First-principles data

- gas-phase dissociative electron attachment e⁻ + MoCl3(OEt) → MoCl2(OEt)⁻ + Cl: B2GP-PLYP-D3(BJ)//ωB97X-D3(BJ) (remark: not checked against measurements) 0 K thermochemical threshold energy 1.87 eV
- dissociative electron capture by gaseous MnCl₂ to give MnCl + Cl⁻: r²SCAN-D4//ωB97X-D3(BJ) (remark: not checked against measurements) 0 K thermochemical threshold energy 0.94 eV
- reaction NiClBr(g) + e⁻ → NiBr⁻(g) + Cl(g): r²SCAN-D4//ωB97X-D3(BJ) (remark: not checked against measurements; a ground state's spin is unsure) 0 K thermochemical threshold energy 2.57 eV
- the gas-phase ion-pair formation e⁻ + Se(NH2) → Se⁺ + NH2⁻ + e⁻: CCSD(T)//ωB97X-D3(BJ) (remark: not checked against measurements) 0 K thermochemical threshold energy 11.52 eV
- reaction SeHF(g) + e⁻ → SeF⁻(g) + H(g): B2GP-PLYP-D3(BJ)//ωB97X-D3(BJ) (remark: not checked against measurements) 0 K thermochemical threshold energy 0.78 eV
- appearance of F⁺ from gaseous SiH₂FBr under electron impact (co-products: SiH₂Br + 2 e⁻): r²SCAN-D4//ωB97X-D3(BJ) (remark: not checked against measurements) 0 K thermochemical threshold energy 23.87 eV
- appearance of I⁺ from gaseous AsOI₂ under electron impact (co-products: AsOI + 2 e⁻): CCSD(T)//ωB97X-D3(BJ) (remark: not checked against measurements) 0 K thermochemical threshold energy 10.55 eV
- gas-phase dissociative ionization e⁻ + CuCp(CNMe) → Cu(CNMe) + Cp⁺ + 2 e⁻, CNMe: methyl isocyanide: PBE0-D3(BJ)//ωB97X-D3(BJ) (remark: not checked against measurements) 0 K thermochemical threshold energy 11.91 eV
- gas-phase dissociative electron attachment e⁻ + SnCl3(NEt2) → SnCl2(NEt2) + Cl⁻: ωB97M-V//ωB97X-D3(BJ) (remark: not checked against measurements) 0 K thermochemical threshold energy -0.25 eV
- the gas-phase dissociative ionization e⁻ + MoOI2 → MoI2 + O⁺ + 2 e⁻: r²SCAN-D4//ωB97X-D3(BJ) (remark: not checked against measurements) 0 K thermochemical threshold energy 20.38 eV
- gas-phase dissociative electron attachment e⁻ + Ti(NCO)(OMe)3 → Ti(OMe)3⁻ + NCO: ωB97M-V//ωB97X-D3(BJ) (remark: not checked against measurements) 0 K thermochemical threshold energy 4.15 eV
- gas-phase dissociative electron attachment e⁻ + AlH3(NCMe) → AlH2(NCMe)⁻ + H, NCMe: acetonitrile: CCSD(T)//ωB97X-D3(BJ) (remark: not checked against measurements) 0 K thermochemical threshold energy 2.64 eV
- the gas-phase dissociative ionization e⁻ + C2F5CH=CH2 → C2F5 + C2H3⁺ + 2 e⁻, parent molecule: 3,3,4,4,4-pentafluoro-1-butene: ωB97M-V//ωB97X-D3(BJ) 0 K thermochemical threshold energy 13.03 eV
- gas-phase dissociative ionization e⁻ + HfCpBr3 → HfBr3⁺ + Cp + 2 e⁻: r²SCAN-D4//ωB97X-D3(BJ) (remark: not checked against measurements) 0 K thermochemical threshold energy 11.90 eV
- the gas-phase ion-pair formation e⁻ + TiMeCl2 → TiMeCl⁺ + Cl⁻ + e⁻: PBE0-D3(BJ)//ωB97X-D3(BJ) (remark: not checked against measurements) 0 K thermochemical threshold energy 8.56 eV
- ion-pair production in the gas phase (e + C₂H₃ → CH₂C⁺ + H⁻ + e), parent molecule: vinyl radical: r²SCAN-D4//ωB97X-D3(BJ) (remark: not checked against measurements) 0 K thermochemical threshold energy 14.08 eV
- ion-pair production in the gas phase (e + NbF₂Cl₃ → NbFCl₃⁺ + F⁻ + e): ωB97M-V//ωB97X-D3(BJ) (remark: not checked against measurements) 0 K thermochemical threshold energy 9.33 eV
- the gas-phase dissociative ionization e⁻ + Mo(CO)4(PF3) → Mo(CO)3(PF3) + CO⁺ + 2 e⁻: ωB97M-V//ωB97X-D3(BJ) (remark: not checked against measurements) 0 K thermochemical threshold energy 15.76 eV
- the gas-phase dissociative ionization e⁻ + YO(OH) → Y(OH) + O⁺ + 2 e⁻: r²SCAN-D4//ωB97X-D3(BJ) (remark: not checked against measurements) 0 K thermochemical threshold energy 20.33 eV
- dissociative ionization of gas-phase AsOF by electron impact to give AsF⁺ + O + 2e⁻: PBE0-D3(BJ)//ωB97X-D3(BJ) (remark: not checked against measurements) 0 K thermochemical threshold energy 14.71 eV
- ion-pair production in the gas phase (e + AsH₂(NCO) → AsH(NCO)⁺ + H⁻ + e): r²SCAN-D4//ωB97X-D3(BJ) (remark: not checked against measurements) 0 K thermochemical threshold energy 10.81 eV
- gas-phase dissociative ionization e⁻ + Ge(allyl)Cl3 → GeCl3⁺ + allyl + 2 e⁻: B2GP-PLYP-D3(BJ)//ωB97X-D3(BJ) (remark: not checked against measurements) 0 K thermochemical threshold energy 11.20 eV
- the gas-phase dissociative ionization e⁻ + BMe2(PH3) → BMe(PH3)⁺ (rearranged) + CH3 + 2 e⁻: CCSD(T)//ωB97X-D3(BJ) (remark: not checked against measurements; a structure keeps a stray imaginary mode) 0 K thermochemical threshold energy 9.65 eV
- gas-phase dissociative electron attachment e⁻ + MeN=CH2 → CH3NCH⁻ + H, parent molecule: N-methylmethanimine: CCSD(T)//ωB97X-D3(BJ) (remark: not checked against measurements) 0 K thermochemical threshold energy 3.54 eV
- appearance of H⁺ from gaseous ZrH₃Cl under electron impact (co-products: ZrH₂Cl + 2 e⁻): CCSD(T)//ωB97X-D3(BJ) (remark: not checked against measurements; a structure keeps a stray imaginary mode) 0 K thermochemical threshold energy 16.65 eV
- gas-phase ion-pair formation e⁻ + HfCpBr2 → HfCpBr⁺ + Br⁻ + e⁻: r²SCAN-D4//ωB97X-D3(BJ) (remark: not checked against measurements) 0 K thermochemical threshold energy 7.80 eV
- gas-phase dissociative ionization e⁻ + GeMe(NH2)2 → Ge(NH2)2 + CH3⁺ + 2 e⁻: B2GP-PLYP-D3(BJ)//ωB97X-D3(BJ) (remark: not checked against measurements) 0 K thermochemical threshold energy 10.77 eV
- dissociative electron capture by gaseous SeO₂ to give SeO + O⁻: r²SCAN-D4//ωB97X-D3(BJ) (remark: not checked against measurements) 0 K thermochemical threshold energy 2.61 eV
- the gas-phase ion-pair formation e⁻ + RuO2F → RuOF⁺ + O⁻ + e⁻: CCSD(T)//ωB97X-D3(BJ) (remark: not checked against measurements; some of this molecule's thresholds have a large triples correction) 0 K thermochemical threshold energy 12.55 eV
- the gas-phase ion-pair formation e⁻ + GeFCl → GeF⁺ + Cl⁻ + e⁻: CCSD(T)//ωB97X-D3(BJ) (remark: not checked against measurements) 0 K thermochemical threshold energy 8.16 eV
- dissociative ionization of gas-phase GaF₂Br by electron impact to give GaFBr⁺ + F + 2e⁻: r²SCAN-D4//ωB97X-D3(BJ) (remark: not checked against measurements) 0 K thermochemical threshold energy 13.60 eV
- gas-phase dissociative electron attachment e⁻ + Hacac → CH3C(O)CHC(CH2)OH⁻ + H, parent molecule: acetylacetone (enol): PBE0-D3(BJ)//ωB97X-D3(BJ) (remark: not checked against measurements) 0 K thermochemical threshold energy 1.77 eV